DFT results

compound  symmetry  method  result
CdHg2Te3  Cmc21, No. 36  Stillinger-Weber (force field)  compression modulus 42 GPa
HfO6SiSn2  R3, No. 146  rVV10  mean atomic volume 15.6 Å3/atom